[derived from AMSET without the carriers' screening of phonons (r2SCAN's bands fitted to HSE06's, with spin-orbit coupling), and from the phonons' Boltzmann equation (r2SCAN+rVV10)] Cd4ZnSe5 (I-4), temperature: 900, bands: hse06, carriers: electrons, doping: 19: peak n-type ZT at 900 K with the lattice thermal conductivity scaled from 300 K = 0.294
[derived from AMSET without the carriers' screening of phonons (r2SCAN's bands fitted to HSE06's, with spin-orbit coupling), and from the phonons' Boltzmann equation (r2SCAN+rVV10)] rock-salt SrTe (Fm-3m): peak n-type ZT at 900 K with the lattice thermal conductivity scaled from 300 K = 0.314
[derived from AMSET without the carriers' screening of phonons (r2SCAN's bands fitted to HSE06's, with spin-orbit coupling), and from the phonons' Boltzmann equation (r2SCAN)] MgGaO(BO3) (Pnma): peak n-type ZT at 900 K with the lattice thermal conductivity scaled from 300 K = 0.061
[derived from AMSET without the carriers' screening of phonons (r2SCAN's bands fitted to HSE06's, with spin-orbit coupling), and from the phonons' Boltzmann equation (r2SCAN)] monoclinic In2ZnAg2S5 (No. 8): peak n-type ZT at 900 K with the lattice thermal conductivity scaled from 300 K = 0.71
[derived from AMSET without the carriers' screening of phonons (r2SCAN's bands fitted to HSE06's, with spin-orbit coupling), and from the phonons' Boltzmann equation (r2SCAN)] Y6WO12 (R-3): peak n-type ZT at 900 K with the lattice thermal conductivity scaled from 300 K = 0.0102
[derived from AMSET without the carriers' screening of phonons (r2SCAN's bands fitted to HSE06's, with spin-orbit coupling), and from the phonons' Boltzmann equation (r2SCAN+rVV10)] Cs2GeSe3 (C2/m): peak n-type ZT at 900 K with the lattice thermal conductivity scaled from 300 K = 0.188
[derived from AMSET without the carriers' screening of phonons (r2SCAN's bands fitted to HSE06's, with spin-orbit coupling), and from the phonons' Boltzmann equation (r2SCAN)] CuZn2GaS4 (I-42m): peak n-type ZT at 900 K with the lattice thermal conductivity scaled from 300 K = 0.102
[derived from AMSET without the carriers' screening of phonons (r2SCAN's bands fitted to HSE06's, with spin-orbit coupling), and from the phonons' Boltzmann equation (r2SCAN)] BaZn(CO3)F2 (P63/m): peak n-type ZT at 900 K with the lattice thermal conductivity scaled from 300 K = 0.144
[derived from AMSET without the carriers' screening of phonons (r2SCAN's bands fitted to HSE06's, with spin-orbit coupling), and from the phonons' Boltzmann equation (r2SCAN)] monoclinic ordered Mg0.25Cd0.25Zn0.5O (No. 7), temperature: 300: peak n-type ZT at 900 K with the lattice thermal conductivity scaled from 300 K = 0.0815
[derived from AMSET without the carriers' screening of phonons (r2SCAN's bands fitted to HSE06's, with spin-orbit coupling), and from the phonons' Boltzmann equation (r2SCAN)] monoclinic Ga8O18B4 (No. 8): peak n-type ZT at 900 K with the lattice thermal conductivity scaled from 300 K = 0.0885
[derived from AMSET without the carriers' screening of phonons (r2SCAN's bands fitted to HSE06's, with spin-orbit coupling), and from the phonons' Boltzmann equation (r2SCAN+rVV10)] hexagonal CuY3GeSe7 (No. 173): peak n-type ZT at 900 K with the lattice thermal conductivity scaled from 300 K = 0.61
[derived from AMSET without the carriers' screening of phonons (r2SCAN's bands fitted to HSE06's, with spin-orbit coupling), and from the phonons' Boltzmann equation (r2SCAN)] trigonal CdLi2O2 (No. 164): peak n-type ZT at 900 K with the lattice thermal conductivity scaled from 300 K = 0.0845